- vacuum-separated HfO₂ (001) slab containing 6 cation planes and constructed from the tetragonal structure (space group P42/nmc), planes indexed using lattice constants 3.6, 3.6, 5.2 Å, after adsorption of 1 HCl on each face of the 25 Å² cell: r2SCAN+rVV10 (remark: not checked against measurements; the film left that phase as it relaxed, and what it became depends on the search) percent change in the distance between cation planes 1 and 2 with respect to the bulk (counting inward from each surface and averaging the two) 1.6 %, percent change in the distance between cation planes 2 and 3 with respect to the bulk (counting inward from each surface and averaging the two) 2.4 %, percent change in the distance between cation planes 3 and 4 with respect to the bulk (counting inward from each surface and averaging the two) 2.2 %
- a free-standing (111) film of 6 cation layers cut from brookite (Pbca) TiO2, indexed on a 9.2 × 5.4 × 5.1 Å cell, bare: r2SCAN+rVV10 (remark: this method missed its lab check) percent change in the distance between cation planes 1 and 2 with respect to the bulk (counting inward from each surface and averaging the two) -0.4 %, percent change in the distance between cation planes 2 and 3 with respect to the bulk (counting inward from each surface and averaging the two) 0.3 %, percent change in the distance between cation planes 3 and 4 with respect to the bulk (counting inward from each surface and averaging the two) -0.1 %